Simulation summary

Calculations on CuSe (copper(II) selenide) [P6₃/mmc] (started as NiAs type) with MACE-MPA-0 (machine-learned potential) yield a volume of 17.2 Å³ per atom.